DFT results

Task: estimate the transition-state theory on r2SCAN+rVV10 result for the reaction C8H17S* + H2O → OctSH + OH* at a full inhibitor layer of 1-octanethiol (bound by OctSH → C8H17S* + ½ H2; 6.1 per nm²) on Cu(111) (clean surface) (1.48 nm² supercell, gas pressure 10 Pa) (remark: this method missed its lab check on layers' densities and losses; a higher saddle may lie on the way; a lower path may exist).
Answer: log10 of the site-normalised net rate (s⁻¹) at 150 °C, parallel reactions not considered -18.8, log10 of the site-normalised net rate (s⁻¹) at 250 °C, parallel reactions not considered -13.5, log10 of the site-normalised net rate (s⁻¹) at 350 °C, parallel reactions not considered -9.9 and log10 of the site-normalised net rate (s⁻¹) at 450 °C, parallel reactions not considered -7.5